Calculated properties

Crystal; Space group; Method; Result
RbKFe2Se4; C2; HSE06; calculated smallest valence-to-conduction band separation at the same k-point 2.24 eV
TlBaSBr; R3m; r2SCAN+rVV10; energy separation between the two highest valence bands 0.62 eV
K3AgNi2F9; C2/m; r2SCAN+U; "n(F 2p) per atom summed over filled states 5.7; occupied F 2p band center relative to the valence band maximum -3.20 eV"
ZrBe13; Fm-3c; r2SCAN; zz component of the Zr electric-field-gradient tensor in its principal axis system 0.00 ×10²¹ V/m²